First-principles data

Task: estimate the HISS result for H_i near SiO2/4H-SiC on the polar (0001) and (0001̄) faces (model 3) (3.1 Å deep in amorphous SiO2, counted from interface 1 (Si face (0001) of 4H-SiC), coordinated by 1 O at charge +1, by 1 Si at charge -1) (remark: one site in one model; a metastable level in HSE06; its rebonding leaves an atom further out short of a bond; the defect moves or rebonds away from this site; its depth differs with its charge; the same calculation in HSE06 missed its lab check).
Answer: ε(+1/0) − E_VBM, 4H-SiC 2.55 eV